DFT results

Crystal  Space group  Functional  Long-wavelength refractive index  Optical permittivity ε_opt  Optical constant n at 589 nm  Optical birefringence (λ → ∞)  Birefringence at 589 nm  Photon energy at which the direct absorption coefficient reaches 1 μm⁻¹ [eV]
LiNd₅Se₈  #82  r2SCAN+rVV10 shifted to the HSE06 gap  2.87  8.23  3.19  0.032  0.024  2.47
PdZrTe₂  #156  r2SCAN+rVV10 shifted to the HSE06 gap  3.40  11.6  4.21  0.353  0.952  1.18